Calculated properties

DFT (PBE) run on trigonal Co-Pd compound Co₇Pd₃ [P3m1, trigonal] finished: D(E) averaged from about 0.2 eV below to about 0.2 eV above EF = 0.940 states/eV per atom, spin polarisation in the vicinity of the Fermi level = -67.43 %, maximum spin magnetic moment on a single atom = 1.899 Bohr magnetons
PET-OMat-S (machine-learned potential) run on hexagonal Rb₅AgTe₃ (rubidium silver telluride) [P6̄2m, hexagonal] (remark: without LO-TO splitting) finished: highest optical phonon frequency at Γ = 121 cm^-1
DFT (PBEsol) run on zinc-blende FeN [F4̄3m, cubic], pressure: 6 GPa (remark: doubtful) finished: D(E) averaged from about 0.2 eV below to about 0.2 eV above EF = 0.668 states/eV per atom, average electron speed at the Fermi level = 3.609 10⁵ m/s
PW91 run on rock-salt ZrN [Fm-3m] finished: K0 = 251 GPa; vs expt.: bulk modulus 248 GPa